Computed values

r²SCAN run on IrPd3Ge4 (Pm) finished: mean Bader basin volume (Ir) = 19.1 Å³, mean Bader basin volume (Pd) = 16.8 Å³, mean Bader basin volume (Ge) = 14.5 Å³
r²SCAN+rVV10 run on C₁₂H₁₈CdN₂O₆ (C2/c) finished: mean Bader basin volume (N) = 11.8 Å³, mean Bader basin volume (H) = 5.7 Å³, mean Bader basin volume (Cd) = 15.4 Å³, mean Bader basin volume (C) = 7.6 Å³, mean Bader basin volume (O) = 15.7 Å³
r²SCAN+rVV10 run on Sn1 Te5 (P2/m) finished: mean Bader basin volume (Sn) = 24.4 Å³, mean Bader basin volume (Te) = 33.7 Å³
r²SCAN run on Fe7Ir (I4/mmm) finished: mean Bader basin volume (Fe) = 11.3 Å³, mean Bader basin volume (Ir) = 18.7 Å³
r²SCAN run on Nb4 Zn1 (Fmmm) finished: mean Bader basin volume (Nb) = 17.6 Å³, mean Bader basin volume (Zn) = 16.2 Å³
r²SCAN run on Rh3 Y1 (R3̄m) finished: mean Bader basin volume (Y) = 14.6 Å³, mean Bader basin volume (Rh) = 17.9 Å³
r²SCAN+rVV10 run on Pu3 Rb4 Sn1 Te8 (R3̄m) finished: mean Bader basin volume (Rb) = 30.1 Å³, mean Bader basin volume (Pu) = 23.3 Å³, mean Bader basin volume (Sn) = 26.3 Å³, mean Bader basin volume (Te) = 49.4 Å³
r²SCAN+U run on A-site-ordered perovskite BiCu₃Cr₄O₁₂ finished: mean Bader basin volume (Bi) = 14.3 Å³, mean Bader basin volume (Cu) = 9.4 Å³, mean Bader basin volume (Cr) = 6.9 Å³, mean Bader basin volume (O) = 10.4 Å³
r²SCAN run on SiO2 (C2/c) finished: mean Bader basin volume (Si) = 2.7 Å³, mean Bader basin volume (O) = 19.1 Å³
r²SCAN+rVV10 run on C₃₄H₁₈O₂₀Sr₅ (P1̄) finished: mean Bader basin volume (Sr) = 16.8 Å³, mean Bader basin volume (H) = 6.6 Å³, mean Bader basin volume (C) = 9.1 Å³, mean Bader basin volume (O) = 15.5 Å³
r²SCAN+rVV10 run on Cl9 Ta1 Te1 (P1̄) finished: mean Bader basin volume (Ta) = 10.8 Å³, mean Bader basin volume (Te) = 18.9 Å³, mean Bader basin volume (Cl) = 29.8 Å³
r²SCAN run on As2 Fe1 Hf2 (P6₃/mmc) finished: mean Bader basin volume (Hf) = 14.0 Å³, mean Bader basin volume (Fe) = 12.9 Å³, mean Bader basin volume (As) = 22.2 Å³
r²SCAN+rVV10 run on Ba2 P1 Sb2 Sc2 (I4/mmm) finished: mean Bader basin volume (Ba) = 31.7 Å³, mean Bader basin volume (Sc) = 12.3 Å³, mean Bader basin volume (Sb) = 50.5 Å³, mean Bader basin volume (P) = 27.6 Å³
r²SCAN run on Ga1 In1 O5 Sr2 (Cmc2₁) finished: mean Bader basin volume (Sr) = 15.7 Å³, mean Bader basin volume (In) = 12.1 Å³, mean Bader basin volume (Ga) = 8.7 Å³, mean Bader basin volume (O) = 14.1 Å³
r²SCAN run on Sb₂(SO₄)₃ (antimonous sulfate) (R3̄) finished: mean Bader basin volume (Sb) = 18.6 Å³, mean Bader basin volume (S) = 3.6 Å³, mean Bader basin volume (O) = 16.2 Å³
r²SCAN run on F5 K4 Tl1 (Immm) finished: mean Bader basin volume (K) = 19.5 Å³, mean Bader basin volume (Tl) = 28.7 Å³, mean Bader basin volume (F) = 17.5 Å³